| formula | case | functional | remark | Ge···S separation of the attacked centre and the leaving atom [Å] | internuclear distance r between the attacked germanium and the chlorine of the attacking molecule [Å] | distance d(Cl–H) between the molecule's Cl and the H being transferred [Å] | distance d(S–H) between the leaving and transferred atoms [Å] |
|---|---|---|---|---|---|---|---|
| amorphous GeS2 | reaction Ge-S + HCl → Ge-Cl + H-S of one molecule with one Ge-S bond, at one 2.35 Å bond picked for a low transition state, with the attacked Ge bonded to 2 S, and the leaving S to 2 Ge at an angle of 83° to the bond, with the molecule beside it, before it reacts | r2SCAN+rVV10 | a learned potential made the glass | 2.35 | 2.78 | 1.31 | 3.00 |